At the DLPNO-CCSD(T)/CBS//B3LYP-D4 plus ωB97M-V/SMD solvation level, the aqueous cleavage of the Si-F bond of Si(OSiH3)3-F (a cluster model of fluorinated SiO2) by water (3 further explicit waters, in pure water, associative path) (remark: this method missed its lab check) shows a ΔG(separated reactants → reactant complex) at 25 °C of 27.8 kJ/mol, a first transition-state free energy referenced to the reactants at infinite separation (silicon–oxygen bond formation, 25 °C) of 54.8 kJ/mol, a Gibbs free energy of the first intermediate (adduct) relative to the separated reactants at 25 °C of 50.1 kJ/mol, a Gibbs energy ΔG at 25 °C of transition state 2 (3 hydrogen transfers) referenced to infinitely separated reactants of 74.9 kJ/mol, a ΔG(separated reactants → adduct Int2) at 25 °C of 62.0 kJ/mol and a Gibbs free energy change for forming the third intermediate (adduct) from the isolated reactants at 25 °C of 74.9 kJ/mol. According to LC-ωPBE-D3(BJ)/SMD//B3LYP-D4, the reaction of aqueous OH⁻ with Si(SiH3)3-Cl (a cluster model of Si after halogen etching) that breaks the Si-Cl bond (3 further explicit waters, etchant at 1 mol/L, direct path with no adduct) (remark: this method missed its lab check) has a ΔG(separated reactants → reactant complex) at 25 °C of 45.9 kJ/mol and a ΔG of the product complex vs. separated reactants (25 °C) of -62.7 kJ/mol.